Calculated properties

CaNi2P2 (I4/mmm) by DFT-r2SCAN -> total magnetic moment per atom 0.00 μB/atom